Computed values

1. AgLaZnIn2 (I4mm): PBEsol bulk modulus 73 GPa
2. CdBeZn2S4 (R3m): r²SCAN formation energy -0.9 eV per atom